Relaxed structures from a DFT study of these cases:
- a layer of atomic O on the Si-terminated TaSi2(10-12) surface; 9.8 O atoms/nm²
- subsurface interstitial O under the Si-terminated TaSi2(10-12) surface
- inward diffusion of O at the Si-terminated TaSi2(10-12) surface
- outward diffusion of O at the Si-terminated TaSi2(10-12) surface
- the transition state for diffusion of O into the Si-terminated TaSi2(10-12) surface

They can include metastable forms, forms that only their symmetry keeps from distorting, and reference structures, such as a clean host or a free molecule. Many lattices were held, and may come from another functional. Learned potentials proposed many of the starting structures, and made any amorphous part.

A slab (10 O, 52 Si and 24 Ta atoms), relaxed in rev-vdW-DF2 with the first 24 atoms held:
86
Lattice="9.6002 0 0 0 10.607 0 0 0 23.9" pbc="T T F"
Si 1.147 6.573 5.538
Si 5.947 6.573 5.538
Si 3.547 10.157 5.5
Si 8.347 10.157 5.5
Si 2.4 2.47 5.988
Si 7.2 2.47 5.988
Si 3.654 5.536 6.361
Si 8.454 5.536 6.361
Ta 1.2 9.047 6.38
Ta 6 9.047 6.38
Ta 0 1.433 6.81
Ta 4.8 1.433 6.81
Ta 1.2 4.425 7.24
Ta 6 4.425 7.24
Si 3.654 7.937 7.259
Si 8.454 7.937 7.259
Si 2.4 0.395 7.632
Si 7.2 0.395 7.632
Si 3.547 3.315 8.12
Si 8.347 3.315 8.12
Si 1.147 6.899 8.082
Si 5.947 6.899 8.082
Si 0 9.819 8.569
Si 4.8 9.819 8.569
Si 1.255 2.257 8.924
Si 6.057 2.269 8.921
Ta 3.586 5.8 8.978
Ta 8.381 5.796 8.981
Ta 2.393 8.774 9.415
Ta 7.194 8.765 9.416
Ta 3.615 1.159 9.815
Ta 8.403 1.163 9.836
Si 1.262 4.673 9.813
Si 6.037 4.695 9.834
Si 9.596 7.757 10.231
Si 4.808 7.749 10.268
Si 8.325 3.646 10.643
Si 5.957 0.039 10.717
Si 1.152 0.051 10.739
Si 3.548 3.657 10.661
Si 2.375 6.586 11.146
Si 7.176 6.608 11.177
Ta 1.221 2.549 11.534
Ta 6.01 2.539 11.533
Si 3.673 9.631 11.537
Si 8.454 9.618 11.563
Ta 9.565 5.522 11.91
Ta 4.758 5.563 11.994
Si 3.645 1.446 12.395
Si 8.482 1.416 12.43
Ta 1.217 8.513 12.407
Ta 5.986 8.512 12.538
Si 2.348 4.54 12.79
Si 7.157 4.523 12.757
Si 5.927 0.407 13.237
Si 1.139 0.35 13.328
Si 8.428 7.438 13.369
Si 3.505 7.418 13.457
Si 4.84 3.319 13.732
Si 0.001 3.373 13.683
Si 1.105 6.325 14.087
Ta 8.461 9.932 14.149
Ta 3.557 9.997 14.081
Si 5.984 6.307 14.228
Ta 7.204 2.291 14.478
Ta 2.387 2.35 14.477
Ta 8.363 5.249 14.891
Ta 3.523 5.144 15.022
Si 5.822 8.947 15.259
O 8.488 1.044 15.532
Si 5.303 0.844 15.585
O 3.597 1.016 15.559
Si 5.968 4.307 15.743
Si 3.519 7.662 15.942
O 7.404 8.895 15.929
O 2.44 8.952 15.881
O 2.243 3.853 16.041
Si 0.767 9.324 16.036
Si 0.443 1.399 16.127
Si 8.414 7.475 16.081
Si 0.566 4.058 16.279
O 4.952 8.223 16.52
O 3.037 6.303 16.664
O 0.109 8.075 16.928
O 0.847 0.063 17.008
O 0.198 2.694 17.156

A slab (10 O, 52 Si and 24 Ta atoms), relaxed in rev-vdW-DF2 with the first 24 atoms held:
86
Lattice="9.6002 0 0 0 10.607 0 0 0 23.9" pbc="T T F"
Si 1.147 6.573 5.538
Si 5.947 6.573 5.538
Si 3.547 10.157 5.5
Si 8.347 10.157 5.5
Si 2.4 2.47 5.988
Si 7.2 2.47 5.988
Si 3.654 5.536 6.361
Si 8.454 5.536 6.361
Ta 1.2 9.047 6.38
Ta 6 9.047 6.38
Ta 0 1.433 6.81
Ta 4.8 1.433 6.81
Ta 1.2 4.425 7.24
Ta 6 4.425 7.24
Si 3.654 7.937 7.259
Si 8.454 7.937 7.259
Si 2.4 0.395 7.632
Si 7.2 0.395 7.632
Si 3.547 3.315 8.12
Si 8.347 3.315 8.12
Si 1.147 6.899 8.082
Si 5.947 6.899 8.082
Si 0 9.819 8.569
Si 4.8 9.819 8.569
Si 1.25 2.255 8.924
Si 6.052 2.265 8.915
Ta 3.588 5.803 8.981
Ta 8.387 5.796 8.979
Ta 2.395 8.779 9.422
Ta 7.194 8.771 9.415
Ta 3.606 1.15 9.824
Ta 8.396 1.155 9.843
Si 1.259 4.672 9.81
Si 6.047 4.693 9.82
Si 9.594 7.765 10.236
Si 4.815 7.764 10.273
Si 3.544 3.645 10.645
Si 8.335 3.641 10.632
Si 1.147 0.043 10.748
Si 5.95 0.032 10.732
Si 2.372 6.605 11.143
Si 7.17 6.624 11.175
Ta 1.225 2.535 11.536
Ta 6.004 2.533 11.518
Si 3.659 9.631 11.58
Si 8.442 9.614 11.576
Ta 9.557 5.53 11.901
Ta 4.758 5.552 11.95
Si 3.653 1.441 12.412
Si 8.473 1.408 12.441
Ta 1.196 8.503 12.433
Ta 5.971 8.511 12.6
Si 7.168 4.512 12.71
Si 2.327 4.552 12.735
Si 5.923 0.422 13.24
Si 1.151 0.332 13.349
Si 3.505 7.415 13.406
Si 8.44 7.414 13.375
Si 4.833 3.337 13.697
Si 9.579 3.361 13.669
Si 1.144 6.299 14.121
Si 5.985 6.216 14.158
Ta 8.462 9.912 14.161
Ta 3.592 10.001 14.158
Ta 2.353 2.389 14.436
Ta 7.182 2.34 14.468
Ta 3.499 5.12 14.892
Ta 8.346 5.216 14.872
Si 5.912 8.622 15.355
O 8.434 0.986 15.548
Si 5.235 1.14 15.608
O 3.539 1.16 15.583
Si 5.925 4.373 15.795
O 2.539 8.882 15.892
O 5.194 10.072 15.852
O 2.225 3.92 16.027
Si 3.442 7.387 16.02
O 7.48 8.736 15.992
Si 0.857 9.276 15.999
Si 0.404 1.361 16.08
Si 8.532 7.366 16.125
Si 0.539 4.01 16.224
O 4.999 7.764 16.483
O 0.904 0.039 16.941
O 0.234 8.019 16.918
O 0.205 2.65 17.126

A slab (10 O, 52 Si and 24 Ta atoms), relaxed in rev-vdW-DF2 with the first 24 atoms held:
86
Lattice="9.6002 0 0 0 10.607 0 0 0 23.9" pbc="T T F"
Si 1.147 6.573 5.538
Si 5.947 6.573 5.538
Si 3.547 10.157 5.5
Si 8.347 10.157 5.5
Si 2.4 2.47 5.988
Si 7.2 2.47 5.988
Si 3.654 5.536 6.361
Si 8.454 5.536 6.361
Ta 1.2 9.047 6.38
Ta 6 9.047 6.38
Ta 0 1.433 6.81
Ta 4.8 1.433 6.81
Ta 1.2 4.425 7.24
Ta 6 4.425 7.24
Si 3.654 7.937 7.259
Si 8.454 7.937 7.259
Si 2.4 0.395 7.632
Si 7.2 0.395 7.632
Si 3.547 3.315 8.12
Si 8.347 3.315 8.12
Si 1.147 6.899 8.082
Si 5.947 6.899 8.082
Si 0 9.819 8.569
Si 4.8 9.819 8.569
Si 1.252 2.264 8.931
Si 6.057 2.269 8.93
Ta 3.587 5.795 8.982
Ta 8.385 5.79 8.98
Ta 2.384 8.778 9.409
Ta 7.189 8.769 9.413
Ta 3.613 1.167 9.813
Ta 8.405 1.161 9.843
Si 1.258 4.674 9.819
Si 6.042 4.684 9.825
Si 4.797 7.746 10.242
Si 9.591 7.757 10.22
Si 1.149 0.055 10.745
Si 5.947 0.051 10.707
Si 8.328 3.645 10.662
Si 3.548 3.651 10.68
Si 2.386 6.583 11.163
Si 7.171 6.584 11.16
Ta 6.01 2.543 11.55
Si 3.666 9.639 11.516
Ta 1.215 2.546 11.551
Si 8.453 9.63 11.557
Ta 9.572 5.518 11.927
Ta 4.785 5.555 11.971
Si 3.656 1.448 12.408
Ta 1.194 8.506 12.384
Ta 5.989 8.519 12.435
Si 8.476 1.417 12.458
Si 2.35 4.548 12.797
Si 7.167 4.508 12.784
Si 1.116 0.321 13.344
Si 5.95 0.389 13.253
Si 8.408 7.441 13.305
Si 3.506 7.387 13.371
Si 9.597 3.36 13.714
Si 4.865 3.309 13.794
Si 1.165 6.386 14.134
Ta 3.605 9.952 14.056
Si 5.957 6.347 14.234
Ta 8.368 9.904 14.157
Ta 2.394 2.341 14.487
Ta 7.229 2.25 14.547
Ta 8.376 5.273 14.903
Ta 3.529 5.181 14.956
Si 5.518 8.638 15.354
Si 5.265 0.809 15.604
O 8.559 0.913 15.596
O 3.581 1.026 15.581
O 2.575 8.967 15.619
Si 5.983 4.379 15.773
Si 8.323 7.592 15.848
O 7.146 8.885 15.827
O 9.524 8.774 16.018
O 2.245 3.939 16.055
Si 0.525 1.319 16.159
Si 0.557 4.005 16.241
Si 3.217 7.433 16.464
O 4.751 8.077 16.743
Si 1.362 9.161 16.735
O 0.231 2.641 17.144
O 1.09 0.092 17.17
O 2.023 7.954 17.648

A slab (10 O, 52 Si and 24 Ta atoms), relaxed in rev-vdW-DF2 with the first 24 atoms held:
86
Lattice="9.6002 0 0 0 10.607 0 0 0 23.9" pbc="T T F"
Si 1.147 6.573 5.538
Si 5.947 6.573 5.538
Si 3.547 10.157 5.5
Si 8.347 10.157 5.5
Si 2.4 2.47 5.988
Si 7.2 2.47 5.988
Si 3.654 5.536 6.361
Si 8.454 5.536 6.361
Ta 1.2 9.047 6.38
Ta 6 9.047 6.38
Ta 0 1.433 6.81
Ta 4.8 1.433 6.81
Ta 1.2 4.425 7.24
Ta 6 4.425 7.24
Si 3.654 7.937 7.259
Si 8.454 7.937 7.259
Si 2.4 0.395 7.632
Si 7.2 0.395 7.632
Si 3.547 3.315 8.12
Si 8.347 3.315 8.12
Si 1.147 6.899 8.082
Si 5.947 6.899 8.082
Si 0 9.819 8.569
Si 4.8 9.819 8.569
Si 1.254 2.263 8.93
Si 6.056 2.268 8.93
Ta 3.589 5.798 8.981
Ta 8.381 5.794 8.981
Ta 2.387 8.775 9.417
Ta 7.187 8.768 9.404
Ta 3.612 1.16 9.821
Ta 8.405 1.167 9.83
Si 1.267 4.673 9.811
Si 6.033 4.691 9.834
Si 9.595 7.752 10.225
Si 4.798 7.75 10.261
Si 5.948 0.045 10.713
Si 1.156 0.058 10.731
Si 8.322 3.647 10.651
Si 3.559 3.654 10.673
Si 2.385 6.589 11.158
Si 7.173 6.597 11.165
Ta 1.214 2.547 11.549
Si 3.668 9.63 11.539
Si 8.446 9.629 11.527
Ta 6.01 2.544 11.552
Ta 9.582 5.511 11.904
Ta 4.763 5.569 12.001
Si 3.655 1.449 12.41
Si 8.478 1.432 12.43
Ta 1.199 8.51 12.404
Ta 5.975 8.514 12.491
Si 2.367 4.525 12.78
Si 7.178 4.512 12.789
Si 1.152 0.351 13.299
Si 5.942 0.396 13.254
Si 8.374 7.401 13.267
Si 3.458 7.44 13.519
Si 9.599 3.377 13.714
Si 4.888 3.279 13.809
Si 1.175 6.284 14.118
Ta 8.395 9.907 14.08
Ta 3.623 10.006 14.089
Si 6.011 6.323 14.211
Ta 7.243 2.243 14.527
Ta 2.395 2.337 14.501
Ta 3.564 5.114 14.948
Ta 8.409 5.33 14.905
Si 5.742 8.777 15.291
O 0.172 8.854 15.357
O 8.567 0.929 15.545
Si 5.315 0.812 15.643
O 3.596 0.951 15.581
Si 6.016 4.398 15.788
O 7.362 8.92 15.831
O 2.247 3.899 16.054
Si 8.582 7.649 16.121
Si 0.509 1.319 16.16
Si 0.556 4.027 16.274
Si 3.551 7.313 16.261
O 5.003 8.058 16.62
O 2.455 8.507 16.722
Si 0.93 9.075 16.836
O 0.211 2.645 17.14
O 0.919 0.049 17.179
O 9.437 8.069 17.562

A slab (10 O, 52 Si and 24 Ta atoms), relaxed in rev-vdW-DF2 with the first 24 atoms held:
86
Lattice="9.6002 0 0 0 10.607 0 0 0 23.9" pbc="T T F"
Si 1.147 6.573 5.538
Si 5.947 6.573 5.538
Si 3.547 10.157 5.5
Si 8.347 10.157 5.5
Si 2.4 2.47 5.988
Si 7.2 2.47 5.988
Si 3.654 5.536 6.361
Si 8.454 5.536 6.361
Ta 1.2 9.047 6.38
Ta 6 9.047 6.38
Ta 0 1.433 6.81
Ta 4.8 1.433 6.81
Ta 1.2 4.425 7.24
Ta 6 4.425 7.24
Si 3.654 7.937 7.259
Si 8.454 7.937 7.259
Si 2.4 0.395 7.632
Si 7.2 0.395 7.632
Si 3.547 3.315 8.12
Si 8.347 3.315 8.12
Si 1.147 6.899 8.082
Si 5.947 6.899 8.082
Si 0 9.819 8.569
Si 4.8 9.819 8.569
Si 1.247 2.272 8.933
Si 6.053 2.285 8.925
Ta 3.577 5.81 8.984
Ta 8.374 5.796 8.999
Ta 2.338 8.796 9.354
Ta 7.22 8.766 9.395
Ta 3.596 1.17 9.825
Ta 8.405 1.179 9.846
Si 1.255 4.679 9.828
Si 6.036 4.686 9.836
Si 4.881 7.701 10.148
Si 9.597 7.758 10.253
Si 6.055 0.147 10.603
Si 1.062 0.058 10.721
Si 3.535 3.661 10.664
Si 8.328 3.656 10.656
Si 2.408 6.606 11.18
Si 7.129 6.635 11.197
O 4.66 8.853 11.414
Ta 1.214 2.545 11.564
Ta 6 2.539 11.573
Si 8.404 9.603 11.608
Si 3.29 9.835 11.628
Ta 9.574 5.529 11.939
Ta 4.775 5.515 12.01
Ta 1.185 8.497 12.449
Si 8.473 1.414 12.473
Si 3.677 1.488 12.456
Si 2.345 4.54 12.799
Si 7.18 4.515 12.783
Ta 6.079 8.449 12.845
Si 5.878 0.397 13.284
Si 1.114 0.36 13.381
Si 3.529 7.387 13.479
Si 8.493 7.412 13.453
Si 0.006 3.365 13.718
Si 4.862 3.33 13.812
Si 1.171 6.309 14.169
Ta 8.444 9.922 14.212
Ta 3.522 10.021 14.221
Si 5.985 6.24 14.265
Ta 2.39 2.342 14.51
Ta 7.202 2.294 14.524
Ta 8.37 5.228 14.935
Ta 3.522 5.141 14.981
Si 5.836 8.922 15.419
Si 5.283 0.85 15.637
O 8.474 1.023 15.598
O 3.57 1.031 15.684
Si 5.958 4.362 15.843
O 2.463 8.879 15.89
O 2.254 3.909 16.088
Si 3.459 7.445 16.093
O 7.42 8.857 16.092
Si 0.793 9.282 16.06
Si 0.442 1.371 16.161
Si 8.432 7.44 16.174
Si 0.569 4.026 16.293
O 4.895 8.151 16.582
O 0.879 0.03 17.023
O 0.162 8.031 16.979
O 0.232 2.667 17.195

A slab (10 O, 52 Si and 24 Ta atoms), relaxed in rev-vdW-DF2 with the first 24 atoms held:
86
Lattice="9.6002 0 0 0 10.607 0 0 0 23.9" pbc="T T F"
Si 1.147 6.573 5.538
Si 5.947 6.573 5.538
Si 3.547 10.157 5.5
Si 8.347 10.157 5.5
Si 2.4 2.47 5.988
Si 7.2 2.47 5.988
Si 3.654 5.536 6.361
Si 8.454 5.536 6.361
Ta 1.2 9.047 6.38
Ta 6 9.047 6.38
Ta 0 1.433 6.81
Ta 4.8 1.433 6.81
Ta 1.2 4.425 7.24
Ta 6 4.425 7.24
Si 3.654 7.937 7.259
Si 8.454 7.937 7.259
Si 2.4 0.395 7.632
Si 7.2 0.395 7.632
Si 3.547 3.315 8.12
Si 8.347 3.315 8.12
Si 1.147 6.899 8.082
Si 5.947 6.899 8.082
Si 0 9.819 8.569
Si 4.8 9.819 8.569
Si 1.25 2.245 8.925
Si 6.052 2.268 8.923
Ta 3.587 5.778 8.951
Ta 8.377 5.801 8.99
Ta 2.416 8.834 9.345
Ta 7.18 8.768 9.425
Ta 3.603 1.154 9.835
Ta 8.389 1.155 9.845
Si 1.192 4.646 9.792
Si 6.023 4.694 9.827
Si 4.761 7.748 10.276
Si 9.537 7.727 10.332
Si 8.294 3.632 10.639
Si 5.937 0.041 10.732
Si 3.542 3.638 10.656
Si 1.131 0.061 10.787
O 1.648 7.807 11.064
Si 2.387 6.256 11.179
Si 7.149 6.593 11.182
Ta 5.966 2.54 11.549
Ta 1.194 2.554 11.536
Si 8.469 9.618 11.56
Si 3.699 9.687 11.572
Ta 9.515 5.433 11.968
Ta 4.721 5.576 11.984
Si 8.429 1.444 12.445
Si 3.634 1.455 12.438
Ta 5.981 8.503 12.546
Si 7.131 4.497 12.767
Si 2.327 4.493 12.856
Ta 1.039 8.658 12.97
Si 5.898 0.404 13.261
Si 1.123 0.516 13.358
Si 8.314 7.352 13.364
Si 3.543 7.38 13.518
Si 9.578 3.334 13.703
Si 4.843 3.31 13.795
Ta 8.37 9.927 14.093
Ta 3.547 9.957 14.14
Si 1.133 6.259 14.209
Si 5.961 6.268 14.209
Ta 7.173 2.302 14.519
Ta 2.405 2.358 14.528
Ta 8.331 5.195 14.916
Ta 3.528 5.11 15.003
Si 5.849 8.851 15.274
O 8.446 0.965 15.522
Si 5.289 0.813 15.644
O 3.581 0.992 15.614
Si 5.937 4.358 15.817
Si 1.054 9.094 15.802
O 7.487 8.848 15.877
Si 0.427 1.295 16.024
O 2.71 8.797 16.049
O 2.225 3.887 16.109
Si 8.413 7.378 16.142
Si 3.647 7.354 16.168
Si 0.532 3.944 16.275
O 5.12 8.037 16.555
O 0.213 8 16.75
O 0.908 10.49 16.7
O 0.233 2.533 17.127

A slab (10 O, 52 Si and 24 Ta atoms), relaxed in rev-vdW-DF2 with the first 24 atoms held:
86
Lattice="9.6002 0 0 0 10.607 0 0 0 23.9" pbc="T T F"
Si 1.147 6.573 5.538
Si 5.947 6.573 5.538
Si 3.547 10.157 5.5
Si 8.347 10.157 5.5
Si 2.4 2.47 5.988
Si 7.2 2.47 5.988
Si 3.654 5.536 6.361
Si 8.454 5.536 6.361
Ta 1.2 9.047 6.38
Ta 6 9.047 6.38
Ta 0 1.433 6.81
Ta 4.8 1.433 6.81
Ta 1.2 4.425 7.24
Ta 6 4.425 7.24
Si 3.654 7.937 7.259
Si 8.454 7.937 7.259
Si 2.4 0.395 7.632
Si 7.2 0.395 7.632
Si 3.547 3.315 8.12
Si 8.347 3.315 8.12
Si 1.147 6.899 8.082
Si 5.947 6.899 8.082
Si 0 9.819 8.569
Si 4.8 9.819 8.569
Si 1.261 2.257 8.93
Si 6.052 2.266 8.925
Ta 3.589 5.794 8.99
Ta 8.39 5.788 8.967
Ta 2.387 8.773 9.415
Ta 7.186 8.778 9.405
Ta 3.607 1.167 9.832
Ta 8.406 1.152 9.837
Si 1.256 4.676 9.816
Si 6.044 4.69 9.846
Si 4.796 7.762 10.246
Si 9.598 7.762 10.221
Si 8.345 3.625 10.597
Si 5.943 0.037 10.735
Si 1.149 0.055 10.747
Si 3.538 3.659 10.68
Si 7.187 6.633 11.094
Si 2.403 6.579 11.171
Ta 1.195 2.544 11.55
Ta 5.978 2.541 11.541
Si 3.661 9.624 11.549
Si 8.45 9.62 11.558
Ta 9.536 5.525 11.914
Ta 4.762 5.556 12.02
Si 3.61 1.427 12.437
Si 8.453 1.417 12.437
Ta 1.227 8.499 12.394
Ta 5.985 8.533 12.453
Si 7.253 4.417 12.696
Si 2.314 4.552 12.787
Si 5.879 0.386 13.263
Si 8.53 7.509 13.327
Si 1.101 0.308 13.373
Si 3.526 7.409 13.437
O 6.398 5.865 13.506
Si 9.556 3.37 13.709
Si 4.761 3.344 13.761
Si 1.129 6.355 14.133
Ta 3.541 9.946 14.114
Ta 8.369 9.943 14.17
Ta 2.323 2.334 14.514
Ta 7.147 2.264 14.497
Ta 8.259 5.316 14.868
Ta 3.406 5.148 15.02
Si 5.769 6.298 15.072
Si 5.66 8.764 15.412
O 8.43 1.025 15.539
Si 5.235 0.794 15.633
O 3.543 1.007 15.589
O 2.332 8.92 15.842
Si 5.841 4.043 15.914
Si 8.378 7.57 15.978
O 7.287 8.957 15.97
Si 0.381 1.415 16.147
O 2.11 3.927 16.068
Si 3.292 7.499 16.119
Si 0.688 9.34 16.059
Si 0.412 4.07 16.22
O 4.7 8.216 16.723
O 0.783 0.079 17.031
O 0.023 8.095 16.961
O 0.069 2.725 17.139

A slab (10 O, 52 Si and 24 Ta atoms), relaxed in rev-vdW-DF2 with the first 24 atoms held:
86
Lattice="9.6002 0 0 0 10.607 0 0 0 23.9" pbc="T T F"
Si 1.147 6.573 5.538
Si 5.947 6.573 5.538
Si 3.547 10.157 5.5
Si 8.347 10.157 5.5
Si 2.4 2.47 5.988
Si 7.2 2.47 5.988
Si 3.654 5.536 6.361
Si 8.454 5.536 6.361
Ta 1.2 9.047 6.38
Ta 6 9.047 6.38
Ta 0 1.433 6.81
Ta 4.8 1.433 6.81
Ta 1.2 4.425 7.24
Ta 6 4.425 7.24
Si 3.654 7.937 7.259
Si 8.454 7.937 7.259
Si 2.4 0.395 7.632
Si 7.2 0.395 7.632
Si 3.547 3.315 8.12
Si 8.347 3.315 8.12
Si 1.147 6.899 8.082
Si 5.947 6.899 8.082
Si 0 9.819 8.569
Si 4.8 9.819 8.569
Si 1.238 2.25 8.934
Si 6.042 2.259 8.933
Ta 3.579 5.788 8.985
Ta 8.374 5.793 8.981
Ta 2.393 8.815 9.302
Ta 7.201 8.762 9.415
Si 1.229 4.649 9.807
Si 6.029 4.68 9.831
Ta 3.571 1.103 9.873
Ta 8.386 1.158 9.852
Si 4.862 7.73 10.208
Si 9.581 7.741 10.272
Si 5.963 0.038 10.718
Si 1.099 0.085 10.739
Si 3.532 3.643 10.66
Si 8.324 3.661 10.656
Si 2.388 6.525 11.217
Si 7.163 6.6 11.172
O 2.406 8.328 11.389
Ta 1.215 2.547 11.559
Ta 5.999 2.538 11.555
Si 3.74 9.597 11.623
Si 8.459 9.605 11.553
Ta 9.593 5.56 11.95
Ta 4.733 5.567 11.978
Si 8.449 1.436 12.438
Si 3.659 1.442 12.453
Ta 5.948 8.476 12.564
Si 2.349 4.524 12.838
Si 7.148 4.512 12.761
Ta 0.976 8.53 12.989
Si 1.153 0.432 13.301
Si 5.899 0.39 13.266
Si 8.257 7.32 13.411
Si 3.588 7.325 13.623
Si 0.005 3.362 13.696
Si 4.844 3.304 13.782
Ta 8.346 9.907 14.074
Si 5.954 6.228 14.224
Ta 3.593 9.949 14.199
Si 1.128 6.203 14.293
Ta 2.397 2.327 14.498
Ta 7.181 2.3 14.5
Ta 8.321 5.153 14.946
Ta 3.52 5.065 15.041
Si 5.843 8.823 15.303
O 8.441 0.94 15.485
O 3.584 1.002 15.641
Si 5.292 0.829 15.657
Si 5.93 4.322 15.83
Si 1.078 8.991 15.76
O 7.487 8.832 15.88
Si 0.43 1.244 15.976
O 2.23 3.83 16.122
O 2.732 8.752 16.078
Si 3.666 7.307 16.238
Si 8.406 7.352 16.152
Si 0.534 3.883 16.281
O 5.144 7.999 16.597
O 0.886 10.414 16.607
O 0.22 7.947 16.753
O 0.246 2.454 17.111

A slab (10 O, 52 Si and 24 Ta atoms), relaxed in rev-vdW-DF2 with the first 24 atoms held:
86
Lattice="9.6002 0 0 0 10.607 0 0 0 23.9" pbc="T T F"
Si 1.147 6.573 5.538
Si 5.947 6.573 5.538
Si 3.547 10.157 5.5
Si 8.347 10.157 5.5
Si 2.4 2.47 5.988
Si 7.2 2.47 5.988
Si 3.654 5.536 6.361
Si 8.454 5.536 6.361
Ta 1.2 9.047 6.38
Ta 6 9.047 6.38
Ta 0 1.433 6.81
Ta 4.8 1.433 6.81
Ta 1.2 4.425 7.24
Ta 6 4.425 7.24
Si 3.654 7.937 7.259
Si 8.454 7.937 7.259
Si 2.4 0.395 7.632
Si 7.2 0.395 7.632
Si 3.547 3.315 8.12
Si 8.347 3.315 8.12
Si 1.147 6.899 8.082
Si 5.947 6.899 8.082
Si 0 9.819 8.569
Si 4.8 9.819 8.569
Si 1.259 2.279 8.92
Si 6.053 2.272 8.921
Ta 8.38 5.774 8.946
Ta 3.591 5.8 9.003
Ta 7.186 8.749 9.376
Ta 2.411 8.759 9.447
Ta 3.616 1.164 9.83
Ta 8.411 1.208 9.801
Si 1.278 4.676 9.827
Si 6.061 4.684 9.822
Si 0.062 7.652 10.193
Si 4.825 7.746 10.274
Si 1.235 0.126 10.635
Si 8.369 3.682 10.641
Si 5.83 0.057 10.673
Si 3.56 3.655 10.659
Si 7.237 6.608 11.175
Si 2.389 6.66 11.265
Si 8.011 9.859 11.445
Ta 6.04 2.543 11.544
Ta 1.269 2.516 11.554
Si 3.644 9.594 11.615
Ta 0.032 5.537 11.964
Ta 4.815 5.531 11.953
O 9.481 9.385 12.049
Si 3.72 1.436 12.434
Si 8.505 1.505 12.401
Ta 6.027 8.488 12.567
Si 2.419 4.525 12.803
Si 7.225 4.508 12.758
Ta 1.339 8.476 13.069
Si 5.964 0.416 13.269
Si 1.27 0.502 13.392
Si 8.389 7.287 13.429
Si 3.709 7.33 13.499
Si 0.109 3.379 13.698
Si 4.93 3.316 13.77
Ta 8.49 9.927 13.96
Si 6.054 6.23 14.188
Ta 3.667 9.943 14.182
Si 1.222 6.192 14.33
Ta 7.26 2.298 14.485
Ta 2.533 2.35 14.522
Ta 3.618 5.083 15.003
Ta 8.419 5.151 14.96
Si 6.033 8.902 15.281
O 8.554 0.898 15.417
O 3.706 0.99 15.636
Si 5.418 0.811 15.66
Si 1.335 8.922 15.713
Si 6.023 4.339 15.819
O 7.691 8.866 15.823
Si 0.539 1.191 15.924
O 2.333 3.838 16.119
Si 8.57 7.372 16.141
Si 3.896 7.287 16.231
O 2.976 8.729 16.163
Si 0.633 3.853 16.27
O 5.388 7.971 16.533
O 1.043 10.367 16.515
O 0.412 7.928 16.705
O 0.365 2.394 17.066

A slab (10 O, 52 Si and 24 Ta atoms), relaxed in rev-vdW-DF2 with the first 24 atoms held:
86
Lattice="9.6002 0 0 0 10.607 0 0 0 23.9" pbc="T T F"
Si 1.147 6.573 5.538
Si 5.947 6.573 5.538
Si 3.547 10.157 5.5
Si 8.347 10.157 5.5
Si 2.4 2.47 5.988
Si 7.2 2.47 5.988
Si 3.654 5.536 6.361
Si 8.454 5.536 6.361
Ta 1.2 9.047 6.38
Ta 6 9.047 6.38
Ta 0 1.433 6.81
Ta 4.8 1.433 6.81
Ta 1.2 4.425 7.24
Ta 6 4.425 7.24
Si 3.654 7.937 7.259
Si 8.454 7.937 7.259
Si 2.4 0.395 7.632
Si 7.2 0.395 7.632
Si 3.547 3.315 8.12
Si 8.347 3.315 8.12
Si 1.147 6.899 8.082
Si 5.947 6.899 8.082
Si 0 9.819 8.569
Si 4.8 9.819 8.569
Si 1.256 2.256 8.924
Si 6.052 2.259 8.922
Ta 3.59 5.802 8.983
Ta 8.392 5.788 8.974
Ta 2.383 8.772 9.431
Ta 7.188 8.776 9.401
Ta 3.611 1.16 9.828
Ta 8.399 1.156 9.847
Si 1.266 4.665 9.804
Si 6.035 4.676 9.816
Si 4.804 7.766 10.257
Si 9.58 7.755 10.256
Si 3.556 3.645 10.647
Si 8.32 3.641 10.639
Si 5.948 0.044 10.726
Si 1.148 0.051 10.747
Si 2.365 6.589 11.149
Si 7.127 6.598 11.088
Ta 1.221 2.533 11.538
Ta 5.999 2.542 11.541
Si 3.659 9.643 11.555
Si 8.395 9.658 11.582
Ta 9.577 5.496 11.899
Ta 4.763 5.556 11.959
Si 3.651 1.449 12.432
Si 8.474 1.471 12.441
Ta 1.181 8.516 12.437
Ta 5.981 8.512 12.535
Si 2.386 4.501 12.745
Si 7.163 4.514 12.74
Si 5.93 0.421 13.267
Si 8.171 7.196 13.275
Si 1.189 0.383 13.352
Si 3.493 7.42 13.393
Si 0.039 3.364 13.698
Si 4.852 3.317 13.781
O 9.322 8.258 14.008
Si 1.164 6.123 14.129
Ta 3.553 9.971 14.118
Si 5.945 6.291 14.206
Ta 8.519 10.101 14.265
Ta 7.204 2.349 14.5
Ta 2.411 2.368 14.533
Ta 3.534 5.164 14.936
Ta 8.355 5.197 14.915
Si 5.859 8.91 15.274
Si 5.332 0.828 15.619
O 3.619 0.992 15.598
O 8.531 1.099 15.594
Si 5.948 4.401 15.819
O 7.468 8.775 15.913
O 2.453 8.934 15.876
Si 3.467 7.511 15.994
O 2.268 3.946 16.087
Si 0.826 9.438 16.144
Si 0.514 1.434 16.235
Si 8.446 7.371 16.23
Si 0.581 4.052 16.283
O 4.929 8.177 16.481
O 0.168 8.092 16.907
O 0.905 0.12 17.186
O 0.242 2.739 17.245
